{"formula": "O_i in amorphous InGaZnO4", "case": "site where the defect of charge 0 relaxes into a peroxide species, one O with Ga and In neighbors at 1.84 and 2.18 Å, its partner with Zn neighbors at 1.98 and 2.02 Å", "xc": "HSE06", "remark": "a learned potential made the glass; not checked against measurements, and a related check on crystals missed; the RPA puts such levels lower in energy; one site in one model", "charge-state transition level (2-/0) under the CBM [eV]": 0.99}